At the r²SCAN+rVV10//rev-vdW-DF2 level, Rh(C2H4)2(acac) adsorbed on Rh(100) (acac: acetylacetonate) (remark: the same calculation in rev-vdW-DF2 missed its lab check) shows an adsorption energy E_ads (negative = bound) of -3.74 eV and an E_f (vs. Rh(s), CH4(g), H2O(g), H2(g)) of 7.40 eV. At the RPBE//rev-vdW-DF2 level, HCHO adsorbed on Mo(110) precovered with 1.7 PhEt per nm² (1.75 nm² cell, PhEt: ethylbenzene) (remark: the same calculation in rev-vdW-DF2 missed its lab check on clean surfaces; the search may have missed a lower arrangement of the layer) shows an adsorption energy E_ads (negative = bound) of -1.42 eV. At the r²SCAN+rVV10//rev-vdW-DF2 level, SiH2I2 adsorbate on RuSi(110) in the CsCl structure, terminated by both Ru and Si, carrying 7.2 preadsorbed Cl per nm² (cell cross-section 0.97 nm^2) (remark: the same calculation in rev-vdW-DF2 missed its lab check on clean surfaces; the layer rearranges into a higher form than its reference, and a lower one may exist; an adsorbed state may be short-lived) shows an adsorption energy E_ads (negative = bound) of -0.83 eV. At the RPBE-D3//r²SCAN+rVV10 level, RuCp2 adsorbed on fluorinated MgO(111), with 13.1 bridging F per nm² (associative (non-dissociative) adsorption at 1.09 nm⁻²) (remark: not checked against measurements) shows an adsorption energy (negative if bound) of -0.40 eV. According to HSE06-D3//r²SCAN+rVV10, SiH2(NEt2)2 adsorbed on α-cristobalite SiO2(101) with 4.9 F per nm² (associative (non-dissociative) adsorption at 0.61 nm⁻²) (remark: not checked against measurements) has an adsorption energy (negative if bound) of -0.67 eV. At the r²SCAN+rVV10 level, Hf(NEtMe)4 adsorbed on hydroxylated β-Ga2O3(010), with 5.8 terminal OH and 5.8 bridging OH per nm² (associative (non-dissociative) adsorption at 0.49 nm⁻²) (remark: not checked against measurements; at best metastable, as a reacted form is lower in r2SCAN+rVV10) shows an adsorption energy (negative if bound) of -1.49 eV. According to optB88-vdW//rev-vdW-DF2, TiBr4 adsorbed on Al-terminated Al3Ti(110) precovered with 17.1 Al per nm² (1.4 nm² cell) (remark: the same calculation in rev-vdW-DF2 missed its lab check on clean surfaces) has an adsorption energy E_ads (negative = bound) of -0.80 eV. At the RPBE-D3//r²SCAN+rVV10 level, RuCp2 adsorbed on GaN(10-10), with one F on each top Ga and one H on each top N (coverage 1.01 per nm², intact) (remark: not checked against measurements; the gap nearly closes, so it's sensitive to the cell and method) shows an adsorption energy (negative if bound) of -0.54 eV.